We ran r²SCAN on HSE06 geometries on the (Se_P–V_In) defect complex in zinc-blende InP (charge -1, spin 1/2, about Cs symmetry, nucleus: In with 4 P at 2.53 to 2.60 Å, 6.39 Å from the atom with the most spin, mean of 2 alike) (remark: the isotropic part lacks core polarization; in a test radical the isotropic part was over 25% off the all-electron value) and found that its A_iso(¹¹⁵In) is 32.1 MHz and its ¹¹⁵In dipolar hyperfine coupling T (A∥ = A_iso + 2T) is 4.27 MHz.